Computed values

Task: estimate the LAK + Boltzmann transport with a constant mean free path result for As1 Pd2 in P$\bar{6}$2m, no. 189 (DFT-r2SCAN optimised crystal structure) (remark: not checked against measurements).
Answer: transverse ordinary magnetoresistance Δρ/ρ$_{0}$ (three-axis mean, B × mean free path = 100 T·nm) 2.0 %, transverse ordinary magnetoresistance Δρ/ρ$_{0}$ (three-axis mean, B × mean free path = 1000 T·nm) 55 %, ordinary (orbital) longitudinal magnetoresistance averaged over three axes at a field–mean-free-path product of 100 T nm 0.81 % and ordinary (orbital) longitudinal magnetoresistance averaged over three axes at a field–mean-free-path product of 1000 T nm 16 %

Task: estimate the r2SCAN + Boltzmann transport with a constant mean free path result for hexagonal close-packed zinc (DFT-r2SCAN optimised crystal structure) (remark: not checked against measurements).
Answer: transverse ordinary magnetoresistance Δρ/ρ$_{0}$ (three-axis mean, B × mean free path = 100 T·nm) 1.6 %, transverse ordinary magnetoresistance Δρ/ρ$_{0}$ (three-axis mean, B × mean free path = 1000 T·nm) 33 %, ordinary (orbital) longitudinal magnetoresistance averaged over three axes at a field–mean-free-path product of 100 T nm 0.38 % and ordinary (orbital) longitudinal magnetoresistance averaged over three axes at a field–mean-free-path product of 1000 T nm 11 %

Task: estimate the r2SCAN + SOC + Boltzmann transport with a constant mean free path result for NbPdSi in Pnma (r2SCAN structure, axes b < a < c) (remark: not checked against measurements).
Answer: transverse ordinary magnetoresistance Δρ/ρ$_{0}$ (three-axis mean, B × mean free path = 100 T·nm) 3.4 %, transverse ordinary magnetoresistance Δρ/ρ$_{0}$ (three-axis mean, B × mean free path = 1000 T·nm) 75 %, ordinary (orbital) longitudinal magnetoresistance averaged over three axes at a field–mean-free-path product of 100 T nm 1.4 % and ordinary (orbital) longitudinal magnetoresistance averaged over three axes at a field–mean-free-path product of 1000 T nm 23 %

Q: What does HSE06 + Boltzmann transport with a constant mean free path give for Ga3 Pt2 in P$\bar{3}$m1, no. 164 (DFT-r2SCAN optimised crystal structure) (remark: not checked against measurements)?
A: The transverse ordinary magnetoresistance Δρ/ρ$_{0}$ (three-axis mean, B × mean free path = 100 T·nm) is 0.72 %, the transverse ordinary magnetoresistance Δρ/ρ$_{0}$ (three-axis mean, B × mean free path = 1000 T·nm) is 23 %, the ordinary (orbital) longitudinal magnetoresistance averaged over three axes at a field–mean-free-path product of 100 T nm is 0.37 % and the ordinary (orbital) longitudinal magnetoresistance averaged over three axes at a field–mean-free-path product of 1000 T nm is 9.1 %.

Task: estimate the r2SCAN + SOC + Boltzmann transport with a constant mean free path result for La4MgIr in F-43m (r2SCAN structure) (remark: not checked against measurements).
Answer: transverse ordinary magnetoresistance Δρ/ρ$_{0}$ (three-axis mean, B × mean free path = 100 T·nm) 3.4 %, transverse ordinary magnetoresistance Δρ/ρ$_{0}$ (three-axis mean, B × mean free path = 1000 T·nm) 92 %, ordinary (orbital) longitudinal magnetoresistance averaged over three axes at a field–mean-free-path product of 100 T nm 1.2 % and ordinary (orbital) longitudinal magnetoresistance averaged over three axes at a field–mean-free-path product of 1000 T nm 14 %

Q: What does HSE06 + Boltzmann transport with a constant mean free path give for CaMgPb in Pnma (r2SCAN structure, axes b < a < c) (remark: not checked against measurements; its Fermi surface is small, so slight doping could change this greatly)?
A: The transverse ordinary magnetoresistance Δρ/ρ$_{0}$ (three-axis mean, B × mean free path = 100 T·nm) is 5.4 %, the transverse ordinary magnetoresistance Δρ/ρ$_{0}$ (three-axis mean, B × mean free path = 1000 T·nm) is 260 %, the ordinary (orbital) longitudinal magnetoresistance averaged over three axes at a field–mean-free-path product of 100 T nm is 0.92 % and the ordinary (orbital) longitudinal magnetoresistance averaged over three axes at a field–mean-free-path product of 1000 T nm is 15 %.

Q: What does r2SCAN + Boltzmann transport with a constant mean free path give for Pt3 Sb2 in Ibam, no. 72 (after r2SCAN structural relaxation, unit cell with c < a < b) (remark: not checked against measurements)?
A: The transverse ordinary magnetoresistance Δρ/ρ$_{0}$ (three-axis mean, B × mean free path = 100 T·nm) is 2.6 %, the transverse ordinary magnetoresistance Δρ/ρ$_{0}$ (three-axis mean, B × mean free path = 1000 T·nm) is 66 %, the ordinary (orbital) longitudinal magnetoresistance averaged over three axes at a field–mean-free-path product of 100 T nm is 1.0 % and the ordinary (orbital) longitudinal magnetoresistance averaged over three axes at a field–mean-free-path product of 1000 T nm is 19 %.

Task: estimate the HSE06 + Boltzmann transport with a constant mean free path result for WC-type molybdenum monocarbide (DFT-r2SCAN optimised crystal structure) (remark: not checked against measurements).
Answer: transverse ordinary magnetoresistance Δρ/ρ$_{0}$ (three-axis mean, B × mean free path = 100 T·nm) 0.40 %, transverse ordinary magnetoresistance Δρ/ρ$_{0}$ (three-axis mean, B × mean free path = 1000 T·nm) 28 %, ordinary (orbital) longitudinal magnetoresistance averaged over three axes at a field–mean-free-path product of 100 T nm 0.019 % and ordinary (orbital) longitudinal magnetoresistance averaged over three axes at a field–mean-free-path product of 1000 T nm 0.57 %

Task: estimate the r2SCAN + Boltzmann transport with a constant mean free path result for ZrAl3-type Pd$_{3}$Tl in I4/mmm, no. 139 (DFT-r2SCAN optimised crystal structure) (remark: not checked against measurements).
Answer: transverse ordinary magnetoresistance Δρ/ρ$_{0}$ (three-axis mean, B × mean free path = 100 T·nm) 3.4 %, transverse ordinary magnetoresistance Δρ/ρ$_{0}$ (three-axis mean, B × mean free path = 1000 T·nm) 100 %, ordinary (orbital) longitudinal magnetoresistance averaged over three axes at a field–mean-free-path product of 100 T nm 2.2 % and ordinary (orbital) longitudinal magnetoresistance averaged over three axes at a field–mean-free-path product of 1000 T nm 61 %

Task: estimate the r2SCAN + Boltzmann transport with a constant mean free path result for Cu2 La2 Mg1 in P4/mbm, no. 127 (DFT-r2SCAN optimised crystal structure) (remark: not checked against measurements).
Answer: transverse ordinary magnetoresistance Δρ/ρ$_{0}$ (three-axis mean, B × mean free path = 100 T·nm) 2.9 %, transverse ordinary magnetoresistance Δρ/ρ$_{0}$ (three-axis mean, B × mean free path = 1000 T·nm) 72 %, ordinary (orbital) longitudinal magnetoresistance averaged over three axes at a field–mean-free-path product of 100 T nm 1.4 % and ordinary (orbital) longitudinal magnetoresistance averaged over three axes at a field–mean-free-path product of 1000 T nm 27 %

Q: What does PBEsol + Boltzmann transport with a constant mean free path give for Ti2Pd3 in Cmcm (r2SCAN structure, axes c < b < a) (remark: not checked against measurements)?
A: The transverse ordinary magnetoresistance Δρ/ρ$_{0}$ (three-axis mean, B × mean free path = 100 T·nm) is 3.1 %, the transverse ordinary magnetoresistance Δρ/ρ$_{0}$ (three-axis mean, B × mean free path = 1000 T·nm) is 73 %, the ordinary (orbital) longitudinal magnetoresistance averaged over three axes at a field–mean-free-path product of 100 T nm is 1.7 % and the ordinary (orbital) longitudinal magnetoresistance averaged over three axes at a field–mean-free-path product of 1000 T nm is 30 %.

Q: What does HSE06 + Boltzmann transport with a constant mean free path give for LuCu4Al8 in I4/mmm (r2SCAN structure) (remark: not checked against measurements)?
A: The transverse ordinary magnetoresistance Δρ/ρ$_{0}$ (three-axis mean, B × mean free path = 100 T·nm) is 3.5 %, the transverse ordinary magnetoresistance Δρ/ρ$_{0}$ (three-axis mean, B × mean free path = 1000 T·nm) is 79 %, the ordinary (orbital) longitudinal magnetoresistance averaged over three axes at a field–mean-free-path product of 100 T nm is 1.7 % and the ordinary (orbital) longitudinal magnetoresistance averaged over three axes at a field–mean-free-path product of 1000 T nm is 25 %.

Q: What does LAK + Boltzmann transport with a constant mean free path give for Ni2 Si2 Y1 in I4/mmm, no. 139 (DFT-r2SCAN optimised crystal structure) (remark: not checked against measurements)?
A: The transverse ordinary magnetoresistance Δρ/ρ$_{0}$ (three-axis mean, B × mean free path = 100 T·nm) is 0.88 %, the transverse ordinary magnetoresistance Δρ/ρ$_{0}$ (three-axis mean, B × mean free path = 1000 T·nm) is 22 %, the ordinary (orbital) longitudinal magnetoresistance averaged over three axes at a field–mean-free-path product of 100 T nm is 0.45 % and the ordinary (orbital) longitudinal magnetoresistance averaged over three axes at a field–mean-free-path product of 1000 T nm is 11 %.

Task: estimate the PBEsol + Boltzmann transport with a constant mean free path result for Au5 In1 K3 in Imma, no. 74 (relaxed using the r2SCAN functional, a the shortest axis and b the longest) (remark: not checked against measurements).
Answer: transverse ordinary magnetoresistance Δρ/ρ$_{0}$ (three-axis mean, B × mean free path = 100 T·nm) 4.7 %, transverse ordinary magnetoresistance Δρ/ρ$_{0}$ (three-axis mean, B × mean free path = 1000 T·nm) 87 %, ordinary (orbital) longitudinal magnetoresistance averaged over three axes at a field–mean-free-path product of 100 T nm 2.8 % and ordinary (orbital) longitudinal magnetoresistance averaged over three axes at a field–mean-free-path product of 1000 T nm 35 %

Q: What does r2SCAN + SOC + Boltzmann transport with a constant mean free path give for Al2 La5 Ru3 in I2$_{1}$3, no. 199 (DFT-r2SCAN optimised crystal structure) (remark: not checked against measurements)?
A: The transverse ordinary magnetoresistance Δρ/ρ$_{0}$ (three-axis mean, B × mean free path = 100 T·nm) is 2.7 %, the transverse ordinary magnetoresistance Δρ/ρ$_{0}$ (three-axis mean, B × mean free path = 1000 T·nm) is 67 %, the ordinary (orbital) longitudinal magnetoresistance averaged over three axes at a field–mean-free-path product of 100 T nm is 1.5 % and the ordinary (orbital) longitudinal magnetoresistance averaged over three axes at a field–mean-free-path product of 1000 T nm is 25 %.

Q: What does r2SCAN + SOC + Boltzmann transport with a constant mean free path give for Au1 Na2 Sn3 in P6$_{3}$/mmc, no. 194 (DFT-r2SCAN optimised crystal structure) (remark: not checked against measurements)?
A: The transverse ordinary magnetoresistance Δρ/ρ$_{0}$ (three-axis mean, B × mean free path = 100 T·nm) is 6.4 %, the transverse ordinary magnetoresistance Δρ/ρ$_{0}$ (three-axis mean, B × mean free path = 1000 T·nm) is 150 %, the ordinary (orbital) longitudinal magnetoresistance averaged over three axes at a field–mean-free-path product of 100 T nm is 3.1 % and the ordinary (orbital) longitudinal magnetoresistance averaged over three axes at a field–mean-free-path product of 1000 T nm is 40 %.

Task: estimate the r2SCAN + SOC + Boltzmann transport with a constant mean free path result for Pd2 Sn1 in Pnma, no. 62 (r2SCAN-optimized geometry with lattice parameters b < a < c) (remark: not checked against measurements).
Answer: transverse ordinary magnetoresistance Δρ/ρ$_{0}$ (three-axis mean, B × mean free path = 100 T·nm) 2.9 %, transverse ordinary magnetoresistance Δρ/ρ$_{0}$ (three-axis mean, B × mean free path = 1000 T·nm) 52 %, ordinary (orbital) longitudinal magnetoresistance averaged over three axes at a field–mean-free-path product of 100 T nm 1.3 % and ordinary (orbital) longitudinal magnetoresistance averaged over three axes at a field–mean-free-path product of 1000 T nm 18 %

Q: What does PBEsol + Boltzmann transport with a constant mean free path give for Au2 In1 Lu1 in Fm$\bar{3}$m, no. 225 (DFT-r2SCAN optimised crystal structure) (remark: not checked against measurements)?
A: The transverse ordinary magnetoresistance Δρ/ρ$_{0}$ (three-axis mean, B × mean free path = 100 T·nm) is 2.0 %, the transverse ordinary magnetoresistance Δρ/ρ$_{0}$ (three-axis mean, B × mean free path = 1000 T·nm) is 47 %, the ordinary (orbital) longitudinal magnetoresistance averaged over three axes at a field–mean-free-path product of 100 T nm is 1.4 % and the ordinary (orbital) longitudinal magnetoresistance averaged over three axes at a field–mean-free-path product of 1000 T nm is 21 %.

Q: What does r2SCAN + Boltzmann transport with a constant mean free path give for In1 Ni2 Sc2 in P4/mbm, no. 127 (DFT-r2SCAN optimised crystal structure) (remark: not checked against measurements)?
A: The transverse ordinary magnetoresistance Δρ/ρ$_{0}$ (three-axis mean, B × mean free path = 100 T·nm) is 2.9 %, the transverse ordinary magnetoresistance Δρ/ρ$_{0}$ (three-axis mean, B × mean free path = 1000 T·nm) is 49 %, the ordinary (orbital) longitudinal magnetoresistance averaged over three axes at a field–mean-free-path product of 100 T nm is 0.81 % and the ordinary (orbital) longitudinal magnetoresistance averaged over three axes at a field–mean-free-path product of 1000 T nm is 9.1 %.

Task: estimate the r2SCAN + Boltzmann transport with a constant mean free path result for Rh2 Ta1 in Pnma, no. 62 (r2SCAN-optimized geometry with lattice parameters b < a < c) (remark: not checked against measurements).
Answer: transverse ordinary magnetoresistance Δρ/ρ$_{0}$ (three-axis mean, B × mean free path = 100 T·nm) 2.7 %, transverse ordinary magnetoresistance Δρ/ρ$_{0}$ (three-axis mean, B × mean free path = 1000 T·nm) 83 %, ordinary (orbital) longitudinal magnetoresistance averaged over three axes at a field–mean-free-path product of 100 T nm 0.99 % and ordinary (orbital) longitudinal magnetoresistance averaged over three axes at a field–mean-free-path product of 1000 T nm 19 %

Task: estimate the PBEsol + Boltzmann transport with a constant mean free path result for Be1 Pd3 in Cmcm, no. 63 (relaxed using the r2SCAN functional, a the shortest axis and b the longest) (remark: not checked against measurements).
Answer: transverse ordinary magnetoresistance Δρ/ρ$_{0}$ (three-axis mean, B × mean free path = 100 T·nm) 1.5 %, transverse ordinary magnetoresistance Δρ/ρ$_{0}$ (three-axis mean, B × mean free path = 1000 T·nm) 35 %, ordinary (orbital) longitudinal magnetoresistance averaged over three axes at a field–mean-free-path product of 100 T nm 0.77 % and ordinary (orbital) longitudinal magnetoresistance averaged over three axes at a field–mean-free-path product of 1000 T nm 16 %

Task: estimate the r2SCAN + SOC + Boltzmann transport with a constant mean free path result for ScPdSi in Pnma (r2SCAN structure, axes b < a < c) (remark: not checked against measurements).
Answer: transverse ordinary magnetoresistance Δρ/ρ$_{0}$ (three-axis mean, B × mean free path = 100 T·nm) 2.3 %, transverse ordinary magnetoresistance Δρ/ρ$_{0}$ (three-axis mean, B × mean free path = 1000 T·nm) 62 %, ordinary (orbital) longitudinal magnetoresistance averaged over three axes at a field–mean-free-path product of 100 T nm 0.82 % and ordinary (orbital) longitudinal magnetoresistance averaged over three axes at a field–mean-free-path product of 1000 T nm 18 %

Task: estimate the r2SCAN + Boltzmann transport with a constant mean free path result for As1 Cu1 Si1 Zr1 in P4/nmm, no. 129 (DFT-r2SCAN optimised crystal structure) (remark: not checked against measurements).
Answer: transverse ordinary magnetoresistance Δρ/ρ$_{0}$ (three-axis mean, B × mean free path = 100 T·nm) 2.4 %, transverse ordinary magnetoresistance Δρ/ρ$_{0}$ (three-axis mean, B × mean free path = 1000 T·nm) 97 %, ordinary (orbital) longitudinal magnetoresistance averaged over three axes at a field–mean-free-path product of 100 T nm 1.4 % and ordinary (orbital) longitudinal magnetoresistance averaged over three axes at a field–mean-free-path product of 1000 T nm 46 %

Q: What does HSE06 + Boltzmann transport with a constant mean free path give for NbRh3 in Pm-3m (r2SCAN structure) (remark: not checked against measurements)?
A: The transverse ordinary magnetoresistance Δρ/ρ$_{0}$ (three-axis mean, B × mean free path = 100 T·nm) is 0.28 %, the transverse ordinary magnetoresistance Δρ/ρ$_{0}$ (three-axis mean, B × mean free path = 1000 T·nm) is 21 %, the ordinary (orbital) longitudinal magnetoresistance averaged over three axes at a field–mean-free-path product of 100 T nm is 0.019 % and the ordinary (orbital) longitudinal magnetoresistance averaged over three axes at a field–mean-free-path product of 1000 T nm is 0.35 %.

Task: estimate the r2SCAN + SOC + Boltzmann transport with a constant mean free path result for Ge2 La1 Rh2 in I4/mmm, no. 139 (DFT-r2SCAN optimised crystal structure) (remark: not checked against measurements).
Answer: transverse ordinary magnetoresistance Δρ/ρ$_{0}$ (three-axis mean, B × mean free path = 100 T·nm) 0.67 %, transverse ordinary magnetoresistance Δρ/ρ$_{0}$ (three-axis mean, B × mean free path = 1000 T·nm) 24 %, ordinary (orbital) longitudinal magnetoresistance averaged over three axes at a field–mean-free-path product of 100 T nm 0.25 % and ordinary (orbital) longitudinal magnetoresistance averaged over three axes at a field–mean-free-path product of 1000 T nm 11 %

Q: What does LAK + Boltzmann transport with a constant mean free path give for rutile iridium oxide (DFT-r2SCAN optimised crystal structure) (remark: not checked against measurements)?
A: The transverse ordinary magnetoresistance Δρ/ρ$_{0}$ (three-axis mean, B × mean free path = 100 T·nm) is 0.23 %, the transverse ordinary magnetoresistance Δρ/ρ$_{0}$ (three-axis mean, B × mean free path = 1000 T·nm) is 11 %, the ordinary (orbital) longitudinal magnetoresistance averaged over three axes at a field–mean-free-path product of 100 T nm is 0.10 % and the ordinary (orbital) longitudinal magnetoresistance averaged over three axes at a field–mean-free-path product of 1000 T nm is 6.0 %.

Q: What does LAK + Boltzmann transport with a constant mean free path give for B3 Br1 La2 in P$\bar{6}$m2, no. 187 (DFT-r2SCAN optimised crystal structure) (remark: not checked against measurements)?
A: The transverse ordinary magnetoresistance Δρ/ρ$_{0}$ (three-axis mean, B × mean free path = 100 T·nm) is 4.5 %, the transverse ordinary magnetoresistance Δρ/ρ$_{0}$ (three-axis mean, B × mean free path = 1000 T·nm) is 98 %, the ordinary (orbital) longitudinal magnetoresistance averaged over three axes at a field–mean-free-path product of 100 T nm is 2.1 % and the ordinary (orbital) longitudinal magnetoresistance averaged over three axes at a field–mean-free-path product of 1000 T nm is 29 %.

Q: What does r2SCAN + Boltzmann transport with a constant mean free path give for beta-Mn-type Mo$_{3}$Al$_{2}$C (DFT-r2SCAN optimised crystal structure) (remark: not checked against measurements)?
A: The transverse ordinary magnetoresistance Δρ/ρ$_{0}$ (three-axis mean, B × mean free path = 100 T·nm) is 4.1 %, the transverse ordinary magnetoresistance Δρ/ρ$_{0}$ (three-axis mean, B × mean free path = 1000 T·nm) is 100 %, the ordinary (orbital) longitudinal magnetoresistance averaged over three axes at a field–mean-free-path product of 100 T nm is 1.9 % and the ordinary (orbital) longitudinal magnetoresistance averaged over three axes at a field–mean-free-path product of 1000 T nm is 27 %.

Task: estimate the r2SCAN + Boltzmann transport with a constant mean free path result for B2 rhodium aluminide (DFT-r2SCAN optimised crystal structure) (remark: not checked against measurements).
Answer: transverse ordinary magnetoresistance Δρ/ρ$_{0}$ (three-axis mean, B × mean free path = 100 T·nm) 0.73 %, transverse ordinary magnetoresistance Δρ/ρ$_{0}$ (three-axis mean, B × mean free path = 1000 T·nm) 27 %, ordinary (orbital) longitudinal magnetoresistance averaged over three axes at a field–mean-free-path product of 100 T nm 0.084 % and ordinary (orbital) longitudinal magnetoresistance averaged over three axes at a field–mean-free-path product of 1000 T nm 1.6 %

Q: What does LAK + Boltzmann transport with a constant mean free path give for Ba2 Ge4 Pd5 in Cmce, no. 64 (after r2SCAN structural relaxation, unit cell with c < a < b) (remark: not checked against measurements)?
A: The transverse ordinary magnetoresistance Δρ/ρ$_{0}$ (three-axis mean, B × mean free path = 100 T·nm) is 3.9 %, the transverse ordinary magnetoresistance Δρ/ρ$_{0}$ (three-axis mean, B × mean free path = 1000 T·nm) is 72 %, the ordinary (orbital) longitudinal magnetoresistance averaged over three axes at a field–mean-free-path product of 100 T nm is 1.5 % and the ordinary (orbital) longitudinal magnetoresistance averaged over three axes at a field–mean-free-path product of 1000 T nm is 20 %.

Q: What does r2SCAN + Boltzmann transport with a constant mean free path give for Lu1 Rh1 Sn1 in P$\bar{6}$2m, no. 189 (DFT-r2SCAN optimised crystal structure) (remark: not checked against measurements)?
A: The transverse ordinary magnetoresistance Δρ/ρ$_{0}$ (three-axis mean, B × mean free path = 100 T·nm) is 1.1 %, the transverse ordinary magnetoresistance Δρ/ρ$_{0}$ (three-axis mean, B × mean free path = 1000 T·nm) is 28 %, the ordinary (orbital) longitudinal magnetoresistance averaged over three axes at a field–mean-free-path product of 100 T nm is 0.41 % and the ordinary (orbital) longitudinal magnetoresistance averaged over three axes at a field–mean-free-path product of 1000 T nm is 9.0 %.

Task: estimate the r2SCAN + Boltzmann transport with a constant mean free path result for Ba1 Sn1 Zn1 in P6$_{3}$/mmc, no. 194 (DFT-r2SCAN optimised crystal structure) (remark: not checked against measurements).
Answer: transverse ordinary magnetoresistance Δρ/ρ$_{0}$ (three-axis mean, B × mean free path = 100 T·nm) 1.6 %, transverse ordinary magnetoresistance Δρ/ρ$_{0}$ (three-axis mean, B × mean free path = 1000 T·nm) 91 %, ordinary (orbital) longitudinal magnetoresistance averaged over three axes at a field–mean-free-path product of 100 T nm 0.098 % and ordinary (orbital) longitudinal magnetoresistance averaged over three axes at a field–mean-free-path product of 1000 T nm 2.7 %